Computed values

| formula | symmetry | case | functional | remark | result |
|---|---|---|---|---|---|
| monoclinic Cu2 Hg1 S2 Si1 Te2 | C2 | zinc replacing copper, site fraction 1/8 | hybrid DFT (HSE06) | doubtful | substitutional energy 0.44 eV |
| rhombohedral As1 Cl6 K2 Tl1 | R3 | neutral thallium on the potassium site (site 1 of 2), 30-atom supercell, elemental reference states | DFT (r2SCAN) | - | E_form 2.16 eV |
| orthorhombic Cr1 N3 U2 | Immm | (010) facet, 7.4 Å thick | DFT (LDA) | - | density of electronic states g(E) within roughly 0.2 eV on either side of the Fermi level 1.460 states/eV per atom; electron spin polarization in an energy window around EF 29.91 %; maximum spin magnetic moment on a single atom 1.729 μB |
| trigonal Ge5 Si1 | P31m | phosphorus replacing silicon, site fraction 1/6 | PET-MAD-S 1.6 (machine-learned potential) | - | substitutional energy 0.27 eV |
| tetragonal Al3 Ga1 N4 | P4̄m2 | zinc replacing aluminum (site 2 of 2), site fraction 1/24 | DFT (r2SCAN) | - | lattice parameter a 3.122 Å; unit-cell parameter c 8.787 Å; average bond length at the dopant site (4 nearest neighbors) 2.008 Å; per-atom volume change ΔV/V0 0.450 % |
| orthorhombic Ba1 Ga1 In2 | Amm2 | (010) facet, 12.6 Å thick | r2SCAN+SOC | - | WF 3.40 eV |
| cubic C4 Ta1 Ti3 | Pm3̄m | germanium replacing carbon (next to 2 Ta and 4 Ti), site fraction 1/16 | N12 | doubtful | substitutional energy 3.67 eV |
| triclinic As3 Cd2 Ge1 P1 Si1 | P1 | - | rSCAN | - | average volume per atom 23.9 Å³ per atom |